Computed values

* iodine-doped 2H-MoTe2 (P63/mmc) at a doping level of 5.4×10²⁰ atoms/cm³ (2.08% Te-site substitution), layered bulk crystal, periodic neutral dopants, pristine r2SCAN+rVV10 cell, no SOC: r²SCAN on r²SCAN+rVV10 geometries (remark: the same calculation in HSE06 missed its lab check) optical effective mass (undoped host with as many electrons in rigid bands) 0.603 m_e, unscreened plasma energy (undoped host with as many electrons in rigid bands) 1.11 eV